According to BEEF-vdW, MgAg5Hg2 intermetallic [Pbam] has an energy of formation of 0.03 eV/atom.

At the r2SCANh level, CdTi8Sn15O32 [Cm] shows an energy of formation of -2.20 eV/atom.

According to r2SCAN meta-GGA, ScNb2O6 [P21/c] has an energy above competing phases of 44 meV/atom and a states at Fermi level of 0.18 per eV per atom.

According to r2SCAN meta-GGA, a (100) slab of MgSi16O32 [P2/m] has a surface energy of 0.53 J/m2.